First-principles data

1. monoclinic KCo₅S₈ (C2/m): r2SCAN shear elastic modulus 45.9 GPa, elastic modulus 117 GPa, ν 0.27, ρ 4.34 g cm⁻³, bulk modulus −V(∂P/∂V) 79.7 GPa, elastic anisotropy (universal index) 0.81
2. Cr2O5 (Cmcm): r2SCAN T_MFA 376 K, paramagnetic Curie temperature θp -191 K, bandwidth of spin-wave excitations 233 meV, maximum spin-wave velocity 56 km s⁻¹, slowest spin-wave velocity vsw 5.1 km s⁻¹ [experiment: Cr2O5 (phase not stated): Curie-Weiss temperature -140 K]
3. monoclinic Tl₂PbThSe₄ (P2/m): r2SCAN+rVV10 electron mass 3° off the [101] direction 0.25 mₑ, effective electron mass in the b direction 0.27 mₑ, electron mass 7° off the [101̄] direction 1.1 mₑ
4. rhombohedral La₂Pd₆SnB (R3̄m): r2SCAN mean imaginary part of the interband dielectric function from 800 to 2500 nm 28
5. hexagonal Ba₇Cu₃ (P6₃mc): r2SCAN average Bader volume per Ba atom 43.8 Å^3, average Bader volume per Cu atom 44.7 Å^3
6. tetragonal CaZrO₃ (P4/mbm): r2SCAN formation energy per atom -3.52 eV/atom [experiment: CaZrO3 (perovskite, Pnma): formation enthalpy -1766.9 kJ/mol (298.15 K)]
7. Ca5Rh2Au2 (Cmce): r2SCAN spectral reflectance R(λ) at 450 nm 47 %, spectral reflectance R(λ) at 550 nm 47 %, spectral reflectance R(λ) at 633 nm 52 %, spectral reflectance R(λ) at 650 nm 52 %
8. tetragonal CrMn₃Co₄ (I4/mmm): r2SCAN Cr 3d electron count per atom (filled states) 5.0, chromium 3d band centre (filled states only, Fermi level at zero) -3.02 eV, Mn 3d electron count per atom (filled states) 5.8, manganese 3d band centre (filled states only, Fermi level at zero) -2.30 eV, Co 3d electron count per atom (filled states) 7.8, cobalt 3d band centre (filled states only, Fermi level at zero) -2.29 eV